| formula | system | functional | remark | result |
|---|---|---|---|---|
| amorphous Si2N2O with 1.7 NH2, 3.4 OH and 3.4 NH per nm² | (tert-butyl)phosphine adsorbed, 1.18 nm² cell, gas at 10 Pa | transition-state theory on HSE06-D3(BJ)//r2SCAN+rVV10 | not checked against measurements; one patch of a glass that a learned potential made; the slab has a lower form | log10 of the equilibrium fractional coverage by the intact molecule, ignoring reactions (250 °C) -6.7 |
| bare TiN(100) surface | MoOCl4 adsorbed on a full inhibitor layer of butylphosphonic acid (bound by BuPO3H2 → PC4H10O3* + ½ H2; 5.6 per nm²), 1.78 nm² cell, gas at 10 Pa | transition-state theory on rev-vdW-DF2//r2SCAN+rVV10 | not checked against measurements; each molecule is taken to wait as the bound ion; the adsorbed precursor is ionized, so this holds only at about one per cell; with estimated vibrations | log10 of the equilibrium fractional coverage by the intact molecule, ignoring reactions (400 °C) -4.7 |
| clean Ru(0001) surface | bis(ethylcyclopentadienyl)ruthenium adsorbed on a full inhibitor layer of 1,2-ethanedithiol (bound by ethanedithiol → C2H5S2* + ½ H2; 3.2 per nm²), less one molecule per cell,, 1.57 nm² cell, gas at 10 Pa | transition-state theory on rev-vdW-DF2//r2SCAN+rVV10 | not checked against measurements; with estimated vibrations | log10 of the equilibrium fractional coverage by the intact molecule, ignoring reactions (250 °C) -4.9 |
| AlN(0001) surface terminated by NH2 on three quarters of the top Al and by NH3 on the remaining quarter | Mo(CO)6 adsorbed, 1.00 nm² cell, gas at 10 Pa | transition-state theory on ωB97M-V//r2SCAN+rVV10 | not checked against measurements; the polar slab has an unscreened field | log10 of the equilibrium fractional coverage by the intact molecule, ignoring reactions (250 °C) -8.6 |
| amorphous SiO2 with 4.1 OH/nm² | MoOCl4 adsorbed, 1.45 nm² cell, gas at 10 Pa | transition-state theory on optB88-vdW//r2SCAN+rVV10 | not checked against measurements; one patch of a glass that a learned potential made; the slab has a lower form | log10 of the equilibrium fractional coverage by the intact molecule, ignoring reactions (250 °C) -5.1 |
| clean W(110) surface | tetrakis(dimethylamido)hafnium adsorbed on a full inhibitor layer of ethanethiol (bound by EtSH → C2H5S* + ½ H2; 6.1 per nm²), less one molecule per cell,, 1.48 nm² cell, gas at 10 Pa | transition-state theory on rev-vdW-DF2//r2SCAN+rVV10 | not checked against measurements; with estimated vibrations | log10 of the equilibrium fractional coverage by the intact molecule, ignoring reactions (250 °C) -11.6 |
| amorphous Al2O3 with 7.2 OH/nm² | Mo(CO)6 adsorbed on a full inhibitor layer of benzenethiol (bound by PhSH + OH* → C6H5S* + H2O; 2.7 per nm²), 1.11 nm² cell, gas at 10 Pa | transition-state theory on r2SCAN+rVV10 | not checked against measurements; one patch of a glass that a learned potential made; the slab has a lower form; with estimated vibrations | log10 of the equilibrium fractional coverage by the intact molecule, ignoring reactions (250 °C) -5.0 |
| clean Cu(111) surface | tetrakis(dimethylamido)hafnium adsorbed on a full inhibitor layer of acetic acid (bound by AcOH → C2H3O2* + ½ H2; 6.7 per nm²), less one molecule per cell,, 1.48 nm² cell, gas at 10 Pa | transition-state theory on optB88-vdW//r2SCAN+rVV10 | not checked against measurements; with estimated vibrations | log10 of the equilibrium fractional coverage by the intact molecule, ignoring reactions (250 °C) -6.7 |